Task: estimate the HSE06 hybrid DFT result for intermetallic Nb₅Cr (Cmmm).
Answer: wavenumber of the lowest-lying optical phonon at the Brillouin zone centre (negative if imaginary) 120.7 cm^-1

Q: What does DFT (PBEsol) give for iron boride (FeB) (Cmcm) (ε_biax = +2.4% in the (001) plane, all other strains zero)?
A: The wavenumber of the lowest-lying optical phonon at the Brillouin zone centre (negative if imaginary) is 216.2 cm^-1.